Calculated properties

PET-OMat-S (machine-learned potential) run on Ge3Hf3N8 (P-6) finished: c44 = 25.67 GPa, Poisson's ratio (Voigt–Reuss–Hill average) = 0.385, longitudinal sound velocity vl (polycrystalline) = 5.218 km s⁻¹, polycrystalline shear wave velocity = 2.255 km s⁻¹, ΘD (elastic) = 308.1 K
MEAM (force field) run on MnFeCo3Ni3 (R-3m), -0.75% biaxial strain parallel to (0001) finished: E_strain = 1.399 meV atom⁻¹, average in-plane stress (tensile positive) = -2.697 GPa